We ran a mean-field microkinetic model on r2SCAN+rVV10//rev-vdW-DF2 (worse than guessing on published processes) on Ru thermal ALD on Ru(0001) with RuF5 as the precursor and (CH3)2NNH2 as the co-reactant (doses: 10 Pa for 2 s then 100 Pa for 10 s, with 5 s purges) (remark: this model missed its lab check; no growth of Ru; that may be false, as this functional puts deposition too far uphill) and found that its net Ru growth per cycle (100 °C) is 0.00 atoms/nm², its net Ru growth per cycle (300 °C) is 0.00 atoms/nm² and its net Ru growth per cycle (400 °C) is 0.00 atoms/nm².